With HSE, we obtain for near-interface oxygen vacancy in a-ZrO2/a-Al2O3 (distance to interface 2 = 5.2 Å, in a-Al2O3, Al coordination number 3) (remark: one site in one model) a net spin polarization N↑ − N↓ in charge state +1 of 1 μB, a R_min(Al-Al) across the vacancy (charge +1) of 2.95 Å and a maximum on-site spin moment from Hirshfeld partitioning, on Al, charge state +1 of 0.40 μB. With r2SCAN+rVV10//rev-vdW-DF2, we obtain for AlH3I on Mo(110) (remark: the same calculation in rev-vdW-DF2 missed its lab check; some starts fell apart, so it may be short-lived) a formation energy referenced to solid Al and gas-phase HI and H2 of -4.07 eV.